Calculated properties

At the DFT-HSE06 level, a neutral vacancy on the Se sublattice (site 5 of 7) in Cd4Zn4Se7Te in P3m1, #156 (48-site supercell, all Δμ = 0 relative to the elemental phases) (remark: doubtful: it includes the strain energy of another functional's geometry) shows a ΔE_f of 3.4 eV.
At the DFT (LDA) level, neutral antisite Mo on the Hf sublattice in HfMoFe4 in F-43m, #216 (24-site supercell, all Δμ = 0 relative to the elemental phases) (remark: doubtful: it includes the strain energy of another functional's geometry) shows a ΔE_f of 0.8 eV.